Crystal, Functional, Binding energy of the complex [kJ/mol], Insertion barrier [kJ/mol], Reaction energy [kJ/mol]
insertion reaction Al(GeH3) + ClH2Si–Cl → ClH2Si–Al(GeH3)–Cl, CCSD(T) at the basis limit, 14.25, 19.04, -183.06
the insertion of SnClI into H3Sn-OH, "OrbMol (a learned potential, on PBE0 structures)", 105.96, 38.45, 17.34
insertion of AlH into the H3Si–OH bond, CCSD(T) at the basis limit, 41.40, 8.72, -169.24
insertion of Al(CH3) into the H3Si–OH bond, MP2 (Psi4), 25.75, 9.14, -170.10